DFT results

| formula | system | method | remark | harmonic ΔG_ads at 200 °C, 10 Pa [eV] | harmonic ΔG_ads at 300 °C, 10 Pa [eV] | harmonic ΔG_ads at 400 °C, 10 Pa [eV] |
|---|---|---|---|---|---|---|
| Al(dmap)Cl2 adsorbed on Al/Cu-terminated η2-CuAl(001) (axes b < c < a) | dmap: 1-dimethylamino-2-propoxide | r2SCAN+rVV10//rev-vdW-DF2 | the same calculation in rev-vdW-DF2 missed its lab check on binding energies | -0.76 | -0.47 | -0.18 |
| Al(EtCp)(CH3)2 adsorbed on Al-terminated Ni2Al3(10-11) | - | rev-vdW-DF2 | this method missed its lab check on binding energies; an adsorbate's ring lies on the surface, and has nearly left its metal | -0.57 | -0.27 | 0.03 |
| adsorbed H2 on Al/Ru-terminated RuAl(110) | - | RPBE//rev-vdW-DF2 | the same calculation in rev-vdW-DF2 missed its lab check on binding energies | 0.37 | 0.57 | 0.76 |
| CH3NH2 on Pt(111) | - | r2SCAN+rVV10//rev-vdW-DF2 | the same calculation in rev-vdW-DF2 missed its lab check on binding energies | -0.36 | -0.12 | 0.13 |
| cyclo[C(CH2CH3)CH2CH2CH2CH] adsorbed on Rh(100) | - | optB88-vdW//rev-vdW-DF2 | the same calculation in rev-vdW-DF2 missed its lab check on binding energies | -0.34 | -0.05 | 0.23 |
| adsorbed CH3F on Hf/N-terminated HfN(100) | - | rev-vdW-DF2 | this method missed its lab check on binding energies | 0.60 | 0.81 | 1.02 |
| AlH2(CH3)/D0_23-ZrAl3(110) (Al-terminated) | - | rev-vdW-DF2 | this method missed its lab check on binding energies | -0.87 | -0.60 | -0.33 |
| adsorbed SiClF3 on Co/Si-terminated CoSi2(110) | - | rev-vdW-DF2 | this method missed its lab check on binding energies | 0.87 | 1.10 | 1.32 |
| Hf(N(CH3)2)3Cp adsorbed on Si-terminated HfSi(210) (axes b < c < a) | - | r2SCAN+rVV10//rev-vdW-DF2 | the same calculation in rev-vdW-DF2 missed its lab check on binding energies | -0.12 | 0.22 | 0.55 |
| CpH on Al-terminated NiAl(100) | - | r2SCAN+rVV10//rev-vdW-DF2 | the same calculation in rev-vdW-DF2 missed its lab check on binding energies | -1.41 | -1.12 | -0.83 |
| Ru(dmbd)(CO)3 adsorbed on Ru(10-15) | dmbd: 2,3-dimethylbutadiene | RPBE//rev-vdW-DF2 | the same calculation in rev-vdW-DF2 missed its lab check on binding energies | -0.39 | -0.07 | 0.25 |
| Mo((CH3)3CN)2(N(CH3)2)2 adsorbed on Si-terminated Mo3Si(110) | - | rev-vdW-DF2 | this method missed its lab check on binding energies | -1.25 | -0.84 | -0.44 |